Calculated properties

We ran DFT-LDA on orthorhombic ordered In₀.₇₅Ga₀.₂₅ [Cmmm] (under an applied pressure of 1 GPa) and found that its lowest optical phonon at the zone centre (negative if imaginary) is 23.84 cm⁻¹.
We ran GGA-PBE on thiospinel CuCr₄FeS₈ and found that its theoretical band gap is 0.0 eV.